Simulation summary

hydroxylated monoclinic HfO2(-111), with 2.3 terminal OH and 2.3 bridging OH per nm², reaction O-Mg(C5H5)* + H2O → O-Mg(OH)* + CpH (co-reactant's ligand exchange; following O-H* + MgCp2 → O-Mg(C5H5)* + CpH; the grafted Mg is bonded to two O and one OH of the surface), 1.31 nm² cell by RPBE//r2SCAN+rVV10 (remark: r2SCAN+rVV10 missed its lab check on barriers; a higher saddle may lie on the way; the barrier may be largely the molecule's release from another site; the saddle covers only a later part of the step) -> activation barrier (from the adsorbed state) 0.59 eV, transition-state energy (relative to the separated reactants) -0.13 eV, overall barrier (largest rise from any state to a later one, desorption included) 0.59 eV
SiO₂(0001) face of α-quartz with a geminal silanol density of 9.7 per nm², reaction O-H* + InMe3 → O-InMe2* + CH4 (first ligand exchange), cell cross-section 1.44 nm² parallel to the surface by r2SCAN+rVV10 (remark: this method missed its lab check on barriers) -> activation barrier (from the adsorbed state) 0.53 eV, transition-state energy (relative to the separated reactants) -0.26 eV, reverse barrier (from the adsorbed products) 1.99 eV, overall barrier (largest rise from any state to a later one, desorption included) 0.53 eV
Ge(100)-(2×1):H with one H per dimer atom, etch step (*Ge)2(*GeH)Ge(OH) + H2O(g) + NH3(g) → (*Ge)2Ge(OH)2 + *GeH2 + NH3(g) (H2O breaking the Ge-Ge dimer bond, with NH3 as the proton's relay), computational cell spanning 1.28 nm² in the surface plane by HSE06-D3(BJ)//r2SCAN+rVV10 with a ωB97M-V cluster correction (remark: r2SCAN+rVV10 missed its lab check on barriers; a higher saddle may lie on the way; other bonds change too; the saddle covers only part of the step) -> activation barrier (from the adsorbed state) 1.10 eV, transition-state energy (relative to the separated reactants) 0.19 eV, reverse barrier (from the adsorbed products) 0.92 eV
otherwise clean silicon(001)-2×1 with one phosphorus atom in the nearest like top site not bonded to the site, reaction SiH2Cl* → SiHCl* + H* (decomposition of an adsorbed fragment; the group's H moves to a surface Si atom that is three or more bonds from its site, and its Si atom bonds to a surface Si atom that is two bonds from its site) at the two atoms of one dimer (Si-SiH2Cl and Si-Cl), cell cross-section 2.36 nm² parallel to the surface by HSE06-D3(BJ)//r2SCAN+rVV10 (remark: r2SCAN+rVV10 missed its lab check on barriers; a bare dimer is flat rather than buckled in some state; a lower path may exist; its electronic state is in doubt; the reference surface relaxed to a lower form) -> activation barrier 1.17 eV
Si(100)-(2×1):H with one H per dimer atom, etch step H2O2(g) → H2O (near the surface, with no covalent bond to it) + O (on the site's neighbour Si and a further Si), with the surface's Si-Si parted (the first reaction of H2O2 near the Si-Si back bond of (*Si)2(*SiH)SiH; biaxially strained by -2%), computational cell spanning 1.14 nm² in the surface plane by RPBE//r2SCAN+rVV10 (remark: r2SCAN+rVV10 missed its lab check on barriers; another bond may react more easily) -> activation barrier (from the adsorbed state) 0.82 eV, transition-state energy (relative to the separated reactants) 0.98 eV, overall barrier (largest rise from any state to a later one) 0.98 eV
Cl-covered Ta(110) (4.9 Cl atoms per nm² on the terrace), etch step *TaOCl + *Cl → TaOCl2(g) (the Ta is an adatom, and takes Cl from the terrace), simulation cell with a 1.23 nm² cross-section parallel to the surface by RPBE//r2SCAN+rVV10 (remark: not checked against measurements) -> activation barrier 0.53 eV, reverse barrier (from an intermediate) 0.19 eV
amorphous Ta2O5 with 4.7 OH per nm², reaction O-H* + AlCl3 → O-AlCl2* + HCl (first ligand exchange), 1.27 nm² cell by RPBE//r2SCAN+rVV10 (remark: r2SCAN+rVV10 missed its lab check on barriers; a higher saddle may lie on the way; one patch of a glass that a learned potential made; other bonds change too) -> activation barrier (from the adsorbed state) 1.13 eV
clean (110) surface of GaAs strained in-plane by +1.5%, reaction AsH3(g) → AsH2* + H* (dissociative adsorption; AsH2 goes to the Ga atom and H to the As atom) at two bonded surface atoms (bare Ga and bare As), cell cross-section 1.39 nm² parallel to the surface by r2SCAN+rVV10 (remark: this method missed its lab check on barriers) -> activation barrier (from the adsorbed state) 1.15 eV, transition-state energy (relative to the separated reactants) 0.48 eV, reverse barrier 1.25 eV
otherwise H-covered diamond(110), reaction H(g) + SiH2Cl* → SiH2* + HCl(g) (abstraction by a radical) at a surface C atom, a neighbouring C bears H, 1.07 nm² cell by ωB97M-V//r2SCAN+rVV10 (remark: r2SCAN+rVV10 missed its lab check on barriers) -> activation barrier (from the adsorbed state) 0.62 eV, transition-state energy (relative to the separated reactants) 0.65 eV, reverse barrier (from the adsorbed products) 0.68 eV, overall barrier (largest rise from any state to a later one, desorption included) 0.65 eV
InAs(110) surface without adsorbates, reaction GeH4(g) → GeH3* + H* (dissociative adsorption; GeH3 goes to the In atom and H to the As atom) at two bonded surface atoms (bare In and bare As), cell cross-section 1.57 nm² parallel to the surface by HSE06-D3(BJ)//r2SCAN+rVV10 (remark: r2SCAN+rVV10 missed its lab check on barriers) -> activation barrier (from the adsorbed state) 1.30 eV, transition-state energy (relative to the separated reactants) 0.86 eV, reverse barrier 1.17 eV, overall barrier (largest rise from any state to a later one) 1.30 eV
a-InGaZnO₄ at a surface coverage of 6.9 OH/nm², reaction OH* + EtOH → OEt* + H2O (surface group's replacement), calculated in a cell of 1.16 square nanometers by rev-vdW-DF2//r2SCAN+rVV10 (remark: not checked against measurements; one patch of a glass that a learned potential made; the barrier may be largely the molecule's release from another site) -> activation barrier (from the adsorbed state) 0.59 eV, transition-state energy (relative to the separated reactants) -0.32 eV, reverse barrier (from the adsorbed products) 0.33 eV, overall barrier (largest rise from any state to a later one, desorption included) 0.92 eV
adsorbate-free Si(001)-(2×1) strained biaxially by +1.5% in the surface plane, reaction Sn (adatom) + Si (top layer) → Sn (top layer) + Si (adatom) (an adatom's exchange into the top layer), cell cross-section 2.44 nm² parallel to the surface by RPBE//r2SCAN+rVV10 (remark: not checked against measurements; a higher saddle may lie on the way; its electronic state is in doubt) -> activation barrier 1.14 eV, reverse barrier 0.91 eV
unmodified (001) face of monoclinic-phase WO₃, etch step *OH + *OH → *O + H2O(g) (H2O forming from OH and a neighbouring OH; once the site has reacted with 2 HF), simulation cell with a 1.08 nm² cross-section parallel to the surface by RPBE//r2SCAN+rVV10 (remark: not checked against measurements; the initial surface may have a lower form) -> activation barrier 0.79 eV, reverse barrier (from the adsorbed products) 1.17 eV
otherwise uncovered (110) surface of AlAs, reaction In(CH3)2* → InCH3* + CH3* (decomposition of an adsorbed fragment; the group's CH3 moves to a surface Al atom that is three or more bonds from its site, and its In atom bonds to a surface As atom that is two bonds from its site) at two bonded surface atoms (Al-CH3 and As-In(CH3)2), cell cross-section 1.36 nm² parallel to the surface by r2SCAN+rVV10 (remark: this method missed its lab check on barriers) -> activation barrier 0.19 eV, reverse barrier 0.18 eV
a-Ga₂O₃, reaction Ga-O + NH3 → Ga-NH2 + H-O of one molecule with one Ga-O bond, at the bond with the most stable TS found by r2SCAN on r2SCAN+rVV10 geometries (remark: barely checked against measurements; a learned potential made the glass; probably about 0.2 eV too low, to judge by coupled cluster on molecules; the search is unsure in glasses with a metal; the attacked bond doesn't fully break) -> activation barrier (from the molecule's lowest state beside the bond) 0.86 eV
OH/NH-terminated β-Si₃N₄(0001) (6.0 OH/nm², 6.0 NH/nm²), etch step (*N)2(*NH)Si(OH) + HF(g) + HF(g) → (*N)(*NH)SiF(OH) + *NH + HF(g) (HF breaking the Si-N back bond (to *N), with a second HF as the proton's relay), computational cell spanning 1.50 nm² in the surface plane by HSE06-D3(BJ)//r2SCAN+rVV10 with a CCSD(T) cluster correction (remark: r2SCAN+rVV10 missed its lab check on barriers; a higher saddle may lie on the way; the saddle may be that of another motion; the surface is metastable, as it has a lower form) -> activation barrier (from the adsorbed state) 1.34 eV, transition-state energy (relative to the separated reactants) 0.37 eV, reverse barrier (from the adsorbed products) 0.80 eV
α-Al₂O₃(0001), hydroxylated, 15.3 bridging OH groups/nm², reaction O-AlMe2* + N2O → O-AlMe(OMe)* + N2 (oxidant's insertion; following O-H* + AlMe3 → O-AlMe2* + CH4; the grafted Al is bonded to one O and one OH of the surface), cell cross-section 1.37 nm² parallel to the surface by rev-vdW-DF2//r2SCAN+rVV10 (remark: not checked against measurements) -> activation barrier (from the adsorbed state) 1.38 eV, transition-state energy (relative to the separated reactants) 1.08 eV, reverse barrier (from the adsorbed products) 4.27 eV, overall barrier (largest rise from any state to a later one, desorption included) 1.38 eV
clean AlSb(110), reaction AsH2C(CH3)3(g) → AsHC(CH3)3* + H* (dissociative adsorption; AsHC(CH3)3 goes to the Al atom and H to the Sb atom) at two bonded surface atoms (bare Al and bare Sb), 1.61 nm² cell by r2SCAN+rVV10 (remark: this method missed its lab check on barriers) -> activation barrier (from the adsorbed state) 1.26 eV, transition-state energy (relative to the separated reactants) 0.11 eV, reverse barrier 0.69 eV
otherwise uncovered (110) surface of GaP, reaction AsHC(CH3)3* → AsH* + H* + CH2C(CH3)2(g) (β-hydride elimination; the group's β H atom goes to a surface P atom that is bonded to its site) at two bonded surface atoms (Ga-AsHC(CH3)3 and P-H), cell cross-section 1.25 nm² parallel to the surface by r2SCAN+rVV10 (remark: not checked against measurements; a lower path may exist) -> activation barrier 2.56 eV, reverse barrier (from the adsorbed products) 0.82 eV
sphalerite-type ZnS(110), clean surface, etch step HF(g) → F (on 1 Zn) + H (on 1 S), with the surface's Zn-S parted (HF splitting its H-F bond, starting over Zn and S), simulation cell with a 1.22 nm² cross-section parallel to the surface by ωB97M-V//r2SCAN+rVV10 (remark: not checked against measurements) -> activation barrier (from the adsorbed state) 1.04 eV, transition-state energy (relative to the separated reactants) 0.46 eV
clean (0001) surface of Co, reaction SiHMe3 → SiMe3* + H* (dissociative adsorption), cell cross-section 0.84 nm² parallel to the surface by r2SCAN+rVV10 (remark: this method missed its lab check on barriers; no saddle was found) -> activation barrier (from the start of the path) 0.00 eV